{"formula": "oxygen vacancy in amorphous mixed In–Zn oxide, metal ratio In:Zn = 5:1", "case": "sample #4, 174 atoms", "xc": "HSE06 + transition-state theory with r²SCAN prefactors", "remark": "a learned potential made the glass; not checked against measurements; corrected for the glass's own relaxation", "log10 of the defect diffusivity in cm²/s, charge +2, 100 °C": -18.1, "log10 of the defect diffusivity in cm²/s, charge +2, 200 °C": -14.8, "log10 of the defect diffusivity in cm²/s, charge +2, 300 °C": -12.6, "log10 of the defect diffusivity in cm²/s, charge +2, 400 °C": -11.1}
{"formula": "H interstitial in amorphous Ga-Zn-O (Ga:Zn = 1:2)", "case": "sample #7, 156 atoms", "xc": "r²SCAN + transition-state theory", "remark": "a learned potential made the glass; the activation energy is too high, to judge by measurements", "log10 of the defect diffusivity in cm²/s, charge +1, 100 °C": -19.7, "log10 of the defect diffusivity in cm²/s, charge +1, 200 °C": -15.7, "log10 of the defect diffusivity in cm²/s, charge +1, 300 °C": -13.2, "log10 of the defect diffusivity in cm²/s, charge +1, 400 °C": -11.4}
{"formula": "H interstitial in amorphous In-Ga-Zn-O (In:Ga:Zn = 1:2:1)", "case": "sample #5, 171 atoms", "xc": "DD-PBE0 + transition-state theory with r²SCAN prefactors", "remark": "a learned potential made the glass; the activation energy is too high, to judge by measurements; the highest saddle's energy is only estimated", "log10 D_eff [cm²/s] (T = 100 °C, E_F = CBM, trapping at q = -1)": -27.0, "log10 D_eff [cm²/s] (T = 200 °C, E_F = CBM, trapping at q = -1)": -21.4, "log10 D_eff [cm²/s] (T = 300 °C, E_F = CBM, trapping at q = -1)": -17.8, "log10 D_eff [cm²/s] (T = 400 °C, E_F = CBM, trapping at q = -1)": -15.2}
{"formula": "oxygen vacancy in amorphous mixed In–Zn oxide, metal ratio In:Zn = 1:1", "case": "sample #2, 162 atoms", "xc": "HISS + transition-state theory with r²SCAN prefactors", "remark": "a learned potential made the glass; not checked against measurements; the highest saddle's energy is only estimated", "log10 D_eff [cm²/s] (T = 100 °C, E_F = CBM, trapping at q = 0)": -23.5, "log10 D_eff [cm²/s] (T = 200 °C, E_F = CBM, trapping at q = 0)": -19.0, "log10 D_eff [cm²/s] (T = 300 °C, E_F = CBM, trapping at q = 0)": -16.1, "log10 D_eff [cm²/s] (T = 400 °C, E_F = CBM, trapping at q = 0)": -14.1}